Computed values

Calculations on monoclinic copper niobate (P2₁/c) with r2SCAN meta-GGA yield an elastic stiffness C11 of 254 GPa, an elastic stiffness C12 of 96.6 GPa, an elastic stiffness C13 of 80.4 GPa, an elastic stiffness C22 of 179 GPa, an elastic stiffness C23 of 80.7 GPa and an elastic stiffness C33 of 167 GPa.

Calculations on C12H16Cl4N2O6Pd (P-1) with r2SCAN+rVV10 yield an elastic stiffness C11 of 62.8 GPa, an elastic stiffness C12 of 19.3 GPa, an elastic stiffness C13 of 18.5 GPa, an elastic stiffness C22 of 29.1 GPa, an elastic stiffness C23 of 9.9 GPa and an elastic stiffness C33 of 21.4 GPa.

With r2SCAN meta-GGA, we obtain for orthorhombic V₅MoRh₂ (Amm2) an elastic stiffness C44 of 79.9 GPa, an elastic stiffness C55 of 111 GPa and an elastic stiffness C66 of 79.9 GPa.

Calculations on tetragonal Ba₂Mg₃AgBi₄ (P-4m2) with r2SCAN+rVV10 (remark: elastically unstable) yield an elastic stiffness C11 of 59.5 GPa, an elastic stiffness C12 of 32.0 GPa, an elastic stiffness C13 of 28.7 GPa, an elastic stiffness C33 of 58.8 GPa, an elastic stiffness C44 of 13.4 GPa and an elastic stiffness C66 of -7.3 GPa.